Calculated properties

Crystal & Case & Method & Remark & Result \\
\hline
amorphous InGaZnO4 of low density (5.53 g/cm³) & O atom (bonded to 1 In, 1 Ga and 1 Zn; 2.98 Å from the defect) at an O vacancy (charge +2; the missing O was bonded to 3 Ga and 1 Zn; nearest metals Ga at 2.1 Å, Zn at 2.3 Å, Ga at 2.4 Å, Ga at 2.4 Å and Ga at 3.1 Å) & HSE06 on r2SCAN geometries & such values missed their lab check; a learned potential made the glass & oxygen-17 quadrupolar coupling C_Q 6.00 MHz \\
amorphous In-Ga-Zn oxide (In:Ga:Zn = 1:3:2) & O atom (bonded to 1 In, 1 Ga and 2 Zn; 3.17 Å from the defect) at interstitial H (charge +1; as a hydroxyl; nearest metals Zn at 2.4 Å, In at 2.4 Å, Zn at 2.5 Å, Zn at 2.7 Å and Zn at 2.7 Å) & HSE06 on r2SCAN geometries & such values missed their lab check; a learned potential made the glass & oxygen-17 quadrupolar coupling C_Q -3.98 MHz \\
amorphous In-Zn-O with In:Zn = 5:1 & O atom (bonded to 2 In and 1 Zn at 1.92 to 2.07 Å), defect-free, melt-quenched sample 1 & LAK on r2SCAN geometries & such values missed their lab check; a learned potential made the glass; the sign means little, as η is near 1 & oxygen-17 quadrupolar coupling C_Q 4.18 MHz \\
amorphous In-Zn oxide (In:Zn = 1:1) & O atom (bonded to 3 In and 1 Zn at 2.07 to 2.34 Å), defect-free, quenched sample 4 & r2SCAN with semicore states & such values missed their lab check; a learned potential made the glass & oxygen-17 quadrupolar coupling C_Q 2.47 MHz \\
In₂O₃ (amorphous) & O atom (bonded to 4 In at 2.18 to 2.34 Å), defect-free, melt-quenched sample 3 & r2SCAN with semicore states & such values missed their lab check; a learned potential made the glass & oxygen-17 quadrupolar coupling C_Q 1.97 MHz \\
amorphous Ga-Zn-O with Ga:Zn = 5:1 & O atom (bonded to 3 Ga; 3.60 Å from the defect) at interstitial H (charge +1; as a hydroxyl; nearest metals Ga at 2.5 Å, Ga at 2.5 Å, Zn at 2.6 Å, Zn at 2.9 Å and Ga at 3.1 Å) & DFT (r2SCAN) & such values missed their lab check; a learned potential made the glass & oxygen-17 quadrupolar coupling C_Q 5.21 MHz; electric field gradient asymmetry parameter 0.56 \\
amorphous In-Ga-O with In:Ga = 3:1 & O atom (neighbours Ga at 1.89 Å (which has 4 O), In at 2.12 Å (5 O), In at 2.35 Å (7 O), In at 2.48 Å (6 O); 2.51 Å from the defect) at interstitial H (charge -1; as H on metal; nearest metals In at 1.8 Å, In at 1.9 Å, Ga at 2.8 Å, Ga at 3.2 Å and In at 3.5 Å) & LAK on r2SCAN geometries & such values missed their lab check; a learned potential made the glass; usually not the lowest form at this charge & oxygen-17 quadrupolar coupling C_Q 2.70 MHz; electric field gradient asymmetry parameter 0.60 \\
amorphous In-Zn-O with In:Zn = 1:3 & O atom (bonded to 2 In and 2 Zn at 1.90 to 2.19 Å), defect-free, melt-quenched sample 2 & HSE06 on r2SCAN geometries & such values missed their lab check; a learned potential made the glass & oxygen-17 quadrupolar coupling C_Q 2.57 MHz \\